Computed values

MoSi2 (space group I4/mmm), free-standing 0.68 nm thick (110) film, 3 atomic layers, with 5.6 N atoms/nm² adsorbed in an ordered layer on the top face
functional: RPBE on rescaled r2SCAN geometries
remark: not checked against measurements
E_ads per N atom (vs. ½ N₂, negative = exothermic, ZPE excluded): -0.26 eV

iridium (Ir) (space group No. 225), free-standing 1.16 nm thick (100) film, 6 atomic layers, with 6.7 N atoms/nm² adsorbed in an ordered layer on the top face
functional: PBEsol on rescaled r2SCAN geometries
remark: not checked against measurements
E_ads per N atom (vs. ½ N₂, negative = exothermic, ZPE excluded): -0.22 eV